DFT results

1. monoclinic hafnium dioxide (No. 14), copper interstitial paired with a tin-on-hafnium substitution ($\mathrm{Cu_{i}}$–$\mathrm{Sn_{Hf}}$), charge 0, spin 1/2, about C1 symmetry, nucleus: Sn with 5 O at 2.03 to 2.21 Å and 1 Cu at 2.45 Å, part of the defect and with the most spin: DD-PBE0 on HSE06 geometries (remark: this charge is never the stable one) net spin on the atom (in its Voronoi cell) 0.348 electrons